First-principles data

1. near-interfacial V_O defect with one N atom added, a-Al2O3 on a-In3GaZn2O8, 0.6 Å into the amorphous In3GaZn2O8 from interface 2: HISS (remark: one site in one model; a metastable level in HSE06; includes a wider rearrangement of the stack; the same calculation in HSE06 missed its lab check) thermodynamic transition level ε(+3/+2) relative to the valence band maximum of amorphous In3GaZn2O8 1.99 eV, thermodynamic transition level ε(+2/+1) relative to the valence band maximum of amorphous In3GaZn2O8 1.92 eV
2. an O vacancy near the interface of amorphous HfO2 on amorphous In3GaZn2O8, 6.4 Å into the amorphous In3GaZn2O8 from interface 1, at a site bonded to 1 Ga + 2 In + 1 Zn: TASK (remark: one site in one model; the glass itself may hold the carrier; a lower structure may be missing; the same calculation in HSE06 missed its lab check) thermodynamic transition level ε(+2/0) relative to the valence band maximum of amorphous In3GaZn2O8 1.86 eV